DFT results

* O(2×1)/Mo(110) with threefold-hollow adsorption at θ_O = 0.5, surface Mo atom (bonded to O and 10 Mo, and to Cl of the adsorbate; 1.1 Å below the adsorbate-free surface's top heavy atom; one of 3 alike) beside intact adsorbed WCl5, adsorbed at an areal density of 0.89/nm²: r2SCAN on r2SCAN+rVV10 geometries (remark: partly dissociated, with a bond stretched by over 18%; at best metastable, as a reacted form is lower) ground-state q_Bader(Mo) 0.47 e, full span of initial-state Mo 3d5/2 XPS shifts within the set of like atoms (highest − lowest) 0.10 eV
* an extra Mo atom in amorphous La2Si2O7, charge +1, mean over cells' lowest sites: r²SCAN (remark: a learned potential made the glass) net Bader charge of Mo 0.96 e, N↑ − N↓ 3 Bohr magnetons
* an extra Mo atom in amorphous SiO2 with one OH group to six Si, charge +1, mean over cells: r²SCAN (remark: the glass is a bond-switching model; a saddle is unconfirmed) q_Bader(Mo) at the migration saddle 1.24 e, saddle-point strain energy of the amorphous network during migration 3.57 eV
* cubic ScAl (space group #221), vacancy-mediated Mo diffusion, substituting for Al, as a complex with a vacant Al site: r²SCAN Bader charge on Mo at the saddle point -2.11 e, local magnetic moment on Mo in the transition state 0.22 Bohr magnetons, relaxation volume at the saddle point 6.0 Å3, shortest Mo–Al separation in the transition-state geometry 2.54 Å, shortest Mo–Sc separation in the transition-state geometry 2.68 Å